Calculations on a Ge atom occupying a Ga lattice site (Ge(Ga)) in ZnInGaO4 (No. 160) with HSE06 + a hydrogenic model with r2SCAN's band mass (remark: the host's gap may be too narrow; this method missed its lab check) yield a transition level above valence band (+1/0) of 3.01 eV and a transition level below conduction band (+1/0) of 0.03 eV.
Calculations on Ag substituting for Ni at the Σ3 (112)[1-10] symmetric tilt grain boundary in CsCl-type NiAl (segregant areal density 1.24 nm^-2) with r2SCAN meta-GGA yield a shortest Ag-Al distance of 2.54 Å, a shortest Ag-Ni distance of 2.56 Å and an expansion normal to the boundary, relative to the clean one of 0.05 Å.
Calculations on an As atom occupying a N lattice site (As(N)) in β-Si3N4 (charge +1, spin 1/2, on the N site with 3 Si at a mean 1.73 Å, about C3h symmetry, nucleus: Si with 4 N at 1.72 to 1.74 Å, 4.39 Å from the atom with the most spin, mean of 6 alike) with HSE06 hybrid DFT (remark: this charge is never the stable one) yield a net spin on the atom (in its Voronoi cell) of 0.001 electrons.
With optB88-vdW//rev-vdW-DF2, we obtain for the H2* + Br* -> HBr* + H* step on the Mo(111) slab (remark: not checked against measurements) a reaction energy (each species adsorbed separately) of 1.60 eV.
Calculations on gaseous Al(dmamp)3 (dmamp: 1-dimethylamino-2-methyl-2-propoxo) with PBE0-D3(BJ) yield a dipole moment of 1.01 D, a HOMO energy of -5.78 eV, a calculated HOMO-LUMO gap of 5.54 eV, a zero-point energy of 1584.8 kJ/mol, a standard entropy at 298 K of 785 J/(mol K) and a harmonic wavenumber of the strongest infrared band of 1191 cm-1.
Calculations on the reaction RhH(PF3)4(g) + 23/2 CH3CH(CH3)OH(g) → Rh(s) + 23/2 CH3C(CH3)O(g) + 4 PH3(g) + 12 HF(g) with r2SCAN+rVV10//rev-vdW-DF2 (remark: this method missed its lab check, putting depositions too far uphill) yield an electronic reaction energy of 18.22 eV, a reaction free energy with each gas at 1 bar (200 °C) of 4.58 eV, a reaction free energy with each gas at 1 bar (300 °C) of 2.17 eV and a reaction free energy with each gas at 1 bar (400 °C) of -0.25 eV.
Calculations on the reaction NiCp2* → Ni(Cp)* + (Cp)* on Ni-terminated δ-Ni2Si(100) (axes b < a < c) precovered with 6.4 CH3 per nm² (A = 1.57 nm²) with harmonic transition-state theory on RPBE//rev-vdW-DF2 (remark: a lower path may have been missed; DFT didn't follow the whole path; may be too fast, as any rise to the separated fragments isn't counted; the reactant is unbound in this method, so this means little) yield a log10 of the forward rate constant in s⁻¹ (200 °C) of -7.6, a log10 of the forward rate constant in s⁻¹ (300 °C) of -4.0 and a log10 of the forward rate constant in s⁻¹ (400 °C) of -1.5.
With HSE06 hybrid DFT, we obtain for a Si dangling bond (backed by three Si, a centre of the Pb family) near the interface of Si2N2O on Si(001) (0.8 Å into the Si from interface 1, total charge +1, reaction: Si-H → bare Si + H in a nearby bond) (remark: one path at one site in one model; this method missed its lab check) an energy of the transition state relative to the neutral passivated site alone and a hole at the valence edge of Si of 2.18 eV and an energy of the final state relative to the neutral passivated site alone and a hole at the valence edge of Si of 1.31 eV.
With r2SCAN+rVV10, we obtain for the etch step (*Ge)2(*SiH)SiF + HF(g) + H2O(g) → (*Ge)2SiF2 + *SiH2 + H2O(g) (HF breaking the Si-Si dimer bond, with H2O as the proton's relay; Ge in place of two of the site's Si neighbours) on Si(100)(2×1)-H, one H atop each dimer atom (cell area 1.18 nm²) (remark: not checked against measurements) a co-adsorption energy of both molecules before reaction (negative if bound) of -0.83 eV, a reaction energy (from the separated reactants to the separated products) of -1.59 eV, a reaction energy (from the separated reactants to the adsorbed products, before desorption) of -1.83 eV and a desorption energy of the gaseous product of 0.24 eV.
Calculations on the gas-phase reaction Co(Me-amd)2 → Co(Me-amd)(CH3) + CH3NCNCH3 (Me-amd: N,N'-dimethylacetamidinate) with rev-vdW-DF2//PBE0-D3(BJ) (remark: not checked against measurements; a ground state's spin is unsure) yield a reaction enthalpy at 298 K of 212.1 kJ/mol.
Calculations on the transition state of the gas-phase oxidative addition Ru(acac)2(CO) + NH3 → RuH(acac)2(NH2)(CO) (singlet path; acac: acetylacetonate) with ωB97X-D3(BJ) yield a N-H distance (breaking bond) of 1.50 Å, a N-H Mayer bond order (breaking bond) of 0.38, a Ru-N distance (forming bond) of 1.94 Å, a Ru-N Mayer bond order (forming bond) of 0.86, a Ru-H distance (forming bond) of 1.61 Å and a Ru-H Mayer bond order (forming bond) of 0.58.
Calculations on a surface Ru atom (bonded to 6 Al and 4 Ru, and to 2 F of the adsorbate; 0.1 Å above the adsorbate-free surface's top heavy atom) beside reacted hexafluorobutadiene (split into 3 × F (on Al and Ru) and C4F3 (on Al and Ru)) on clean (110)-oriented RuAl surface (adsorbate coverage of 1.00 per nm²) with PBEsol ΔSCF on r2SCAN+rVV10 geometries (remark: its lab check passed, but had no case like this; other products may be lower) yield a core-level Ru 3d5/2 binding-energy shift (relative to the substrate's own line) of 0.08 eV.
With scalar-relativistic r2SCAN, we obtain for a neutral Ar atom interacting with a neutral W atom in vacuum (lowest electronic state found, unrestricted calculation) an expectation value of S² (0.3 Å apart) of 2.01, an expectation value of S² (0.35 Å apart) of 2.01, an expectation value of S² (0.4 Å apart) of 2.03, an expectation value of S² (0.45 Å apart) of 2.02, an expectation value of S² (0.5 Å apart) of 2.02 and an expectation value of S² (0.6 Å apart) of 2.01.
With ωB97X-D3(BJ), we obtain for gaseous Zn(OH)(Me-amd) (name: (N,N'-dimethylacetamidinato)(hydroxo)zinc) a Zn-O distance of 1.804 Å, a Zn-N distance (center to ligand) of 2.020 Å, a N-Zn-N angle of 66 degrees, a smallest N-Zn-O angle of 143 degrees and a largest N-Zn-O angle of 150 degrees.
Calculations on a single Co adatom on Ta(110) covered by one pseudomorphic W layer with r2SCAN+rVV10 (remark: the added element's arrangement is assumed) yield a distance to the nearest W atom (at its lowest site) of 2.39 Å, a height above the clean surface's outermost atom (at its lowest site) of 1.68 Å, a Bader charge (at its lowest site) of -0.26 e and a magnitude of its Hirshfeld spin moment (at its lowest site) of 1.87 μB.
With PBEsol on rescaled r2SCAN geometries (VASP), we obtain for Ge on As's site at the antiphase boundary on (110) in GaAs (F-43m) (after sliding sideways from the ideal structure, charge -1, relative to its site in the bulk) (remark: not checked against measurements) a site energy (1.1 Å from the fault's middle, beside 1 As and 3 Ga) of -0.308 eV and a site energy (3.0 Å from the fault's middle, beside 4 Ga) of 0.044 eV.